Relaxed structures from a DFT study of the gas-phase protolysis MoH2Cl2 + H2 → MoH3Cl + HCl

They can include metastable forms and fragments. Learned potentials proposed many of the starting structures.

The products' complex (2 Cl, 4 H and 1 Mo atoms, triplet), relaxed in ωB97X-D3(BJ):
7
pbc="F F F"
Mo 0.063 0.568 0.354
Cl 0.254 2.701 1.038
Cl -0.157 -1.937 -0.334
H 0.079 -0.376 1.751
H 1.372 0.355 -0.678
H -1.375 0.548 -0.515
H -0.237 -1.859 -1.615
